[r²SCAN+rVV10] α-AlF3(01-12) with one added AlF3 unit, reaction Al(HCOO)* + F* + HCOOH(g) → Al(HCOO)2* + HF(g) at the added Al atom (originally bonded to 5 F), 1.92 nm² cell (remark: not checked against measurements; a state may be metastable): reaction energy of the ligand's uptake = -0.86 eV
[RPBE//r²SCAN+rVV10] fluorinated w-ZnO(10-10) (11.9 F/nm²), reaction Zn(CH3)* + F* + CH4(g) → Zn(CH3)2* + HF(g) at a top Zn atom (originally bonded to 4 F and 1 O), A = 1.34 nm² per surface cell (remark: not checked against measurements; a state may be metastable; the surface is metastable, as it has a lower form): reaction energy of the ligand's uptake = 1.89 eV
[ωB97M-V//r²SCAN+rVV10] pristine amorphous HfO2 surface, reaction Hf(acac)2* + Hacac(g) → Hf(acac)3* + H* (on O) at a top Hf atom (originally bonded to 5 O), A = 1.19 nm² per surface cell (remark: not checked against measurements; a state may be metastable; crowded by its periodic images; one patch of a glass that a learned potential made): reaction energy of the ligand's uptake = -1.21 eV
[rev-vdW-DF2//r²SCAN+rVV10] non-crystalline Al2O3 with 7.2 F atoms per square nanometre, reaction Al(NMe2)2* + F* + Ga(NMe2)3(g) → Al(NMe2)3* + GaF(NMe2)2(g) at a top Al atom (originally bonded to 2 O and 2 F), A = 1.11 nm² per surface cell (remark: not checked against measurements; a state may be metastable; one patch of a glass that a learned potential made; the surface is metastable, as it has a lower form): reaction energy of the ligand's uptake = 0.40 eV
[r²SCAN+rVV10] GaF3(01-12) with one added GaF3 unit, reaction Ga(CH3)2* + F* + Al(CH3)3(g) → Ga(CH3)3* + AlF(CH3)2(g) at the added Ga atom (originally bonded to 6 F), 2.01 nm² cell (remark: not checked against measurements; a state may be metastable): reaction energy of the ligand's uptake = -0.14 eV
[HSE06-D3(BJ)//r²SCAN+rVV10] HfF4(100), reaction Hf(NMe2)3* + F* + Ga(NMe2)3(g) → Hf(NMe2)4* + GaF(NMe2)2(g) at a top Hf atom (originally bonded to 6 F), 1.52 nm² cell (remark: not checked against measurements; a state may be metastable): reaction energy of the ligand's uptake = -0.05 eV
[ωB97M-V//r²SCAN+rVV10] fluorinated beta-Ga2O3(010), 11.6 F/nm², reaction Ga(acac)* + F* + Hacac(g) → Ga(acac)2* + HF(g) at a top Ga atom (originally bonded to 3 F and 2 O), A = 1.37 nm² per surface cell (remark: not checked against measurements; a state may be metastable; the surface is metastable, as it has a lower form): reaction energy of the ligand's uptake = -0.36 eV
[rev-vdW-DF2//r²SCAN+rVV10] amorphous form of HfF4, reaction Hf* + F* + Si(CH3)3(OCH3)(g) → Hf(OCH3)* + SiF(CH3)3(g) at a top Hf atom (originally bonded to 6 F), A = 1.39 nm² per surface cell (remark: not checked against measurements; one site of one small amorphous model): reaction energy of the ligand's uptake = -0.50 eV
[ωB97M-V//r²SCAN+rVV10] fluorinated (-111) facet of m-ZrO2 carrying 18.0 F per square nanometre, reaction Zr(NMe2)* + F* + Ga(NMe2)3(g) → Zr(NMe2)2* + GaF(NMe2)2(g) at a top Zr atom (originally bonded to already come out onto the surface, 6.4 Å from its site, and has 6 F), rebuilt surface, 1.33 nm² simulation cell (remark: not checked against measurements; includes a rearrangement of the surface; the surface has many rebuilt forms, and lower ones may exist; the surface is metastable, as it has a lower form): reaction energy of the ligand's uptake = 0.26 eV
[RPBE//r²SCAN+rVV10] F-terminated bixbyite In2O3(111) (3.4 F nm⁻²), reaction In(Me2amd)* + F* + H(Me2amd)(g) → In(Me2amd)2* + HF(g) (Me2amd = N,N'-dimethylacetamidinate) at a top In atom (originally bonded to 3 O and 3 F), A = 1.78 nm² per surface cell (remark: not checked against measurements; a state may be metastable): reaction energy of the ligand's uptake = 1.99 eV
[rev-vdW-DF2//r²SCAN+rVV10] (100) face of β-ZrF4, reaction Zr* + NH3(g) → Zr(NH3)* at a top Zr atom (originally bonded to 6 F), A = 1.54 nm² per surface cell (remark: not checked against measurements): reaction energy of the ligand's uptake = -1.41 eV
[rev-vdW-DF2//r²SCAN+rVV10] LaF3(0001), reaction La* + TMEDA(g) → La(TMEDA)* (TMEDA = tetramethylethylenediamine) at a top La atom (originally bonded to 9 F), 1.33 nm² cell (remark: not checked against measurements): reaction energy of the ligand's uptake = -1.15 eV
[ωB97M-V//r²SCAN+rVV10] fluorinated anatase TiO2(101), with 10.3 F per nm², reaction Ti(CH3)* + F* + CH4(g) → Ti(CH3)2* + HF(g) at a top Ti atom (originally bonded to 4 O and 2 F), 1.16 nm² cell (remark: not checked against measurements; a state may be metastable): reaction energy of the ligand's uptake = 2.52 eV